First-principles data

Formula; Space group; Case; Method; Remark; Result
WO₂F₂; Pmc2₁; +2% (100) biaxial strain, out-of-plane dimension fixed; rev-vdW-DF2; doubtful; maximum first-shell bond length around tungsten 2.200 Å
ferberite (FeWO4); P2/c; +1% uniaxial strain along [001]; GGA-PBEsol; -; "maximum first-shell bond length around tungsten 2.099 Å; average transverse strain -0.339 %"
MoWSe₄; Pmma; (100)-plane biaxial strain: +2%; PBE+D3(BJ); -; "maximum first-shell bond length around tungsten 2.547 Å; lattice strain perpendicular to the (100) planes -0.764 %"
W2RuFe3; Ama2; -1% biaxial strain in the (010) plane; GGA-PBEsol; -; "maximum first-shell bond length around tungsten 2.935 Å; lattice strain perpendicular to the (010) planes 0.778 %"
TaWMo2; P2/m; -2% biaxial strain in the (001) plane; GGA-PBE; -; "maximum first-shell bond length around tungsten 2.829 Å; lattice strain perpendicular to the (001) planes 2.040 %"
MoWO₆; P2₁/m; -1.6% [010] uniaxial strain; rev-vdW-DF2; -; "maximum first-shell bond length around tungsten 2.057 Å; average transverse strain 0.876 %"
W3Mo; P2/m; -1.5% uniaxial strain along [100]; GGA-PBEsol; -; "maximum first-shell bond length around tungsten 2.735 Å; average transverse strain 0.468 %"
Mo₂WSi₆; C222; (010)-plane biaxial strain: +0.75%; GGA-PBEsol; -; "maximum first-shell bond length around tungsten 2.649 Å; lattice strain perpendicular to the (010) planes -0.351 %"